First-principles data

1. β-Ga2O3 in C2/m, #12, copper replacing gallium (Cu_{Ga}), charge -1, spin 1/2, on the Ga site with 6 O at a mean 2.00 Å, about C1 symmetry, nucleus: Cu with 6 O at 1.95 to 2.25 Å, part of the defect and with the most spin: DD-PBE0 on HSE06 geometries (remark: transition-metal guests' couplings missed their lab check; much of the isotropic part may be the PAW potential's error; the orbital term is left out, and may be large) A_iso(⁶³Cu) -224 MHz